Calculated properties

compound; space group; functional; result
SrAu₂Al₂; I4/mmm, No. 139; r2SCAN meta-GGA; "quadrupole coupling size (Au) 12.1 MHz; highest NQR line (Au) 6.06 MHz"
Mg₂Ge₂As₃P; C2, No. 5; r2SCAN meta-GGA; "rms displacement at 298 K (As, a) 0.102 Å; rms displacement at 298 K (As, b) 0.094 Å; rms displacement at 298 K (As, c) 0.094 Å; rms displacement at 298 K (P, a) 0.093 Å; rms displacement at 298 K (P, b) 0.092 Å; rms displacement at 298 K (P, c) 0.095 Å"